DFT results

Formula & Case & Theory & Remark & Arrhenius activation energy of the reaction from the adsorbed state (400 °C) [eV] & Log10 of the rate constant of the reaction from the adsorbed state in s⁻¹ (400 °C) & Log10 of the reverse rate constant in s⁻¹ (400 °C) & Log10 of the reaction probability per collision (400 °C) \\
\hline
alpha-cristobalite SiO2(101) with 4.9 surface hydroxyls per nm² present as single silanols & reaction O-H* + MoO2Cl2 → O-MoO2Cl* + HCl at a full inhibitor layer of (dimethylamino)trimethylsilane (bound by SiMe3(NMe2) + H* → SiC3H9* + C2H7N; 2.5 per nm²), in-plane cell area 1.63 nm², pressure of the gas 10 Pa & transition-state theory on HSE06-D3(BJ)//r2SCAN+rVV10 & not checked against measurements; with estimated vibrations & 0.92 & 3.7 & 8.8 & -9.8 \\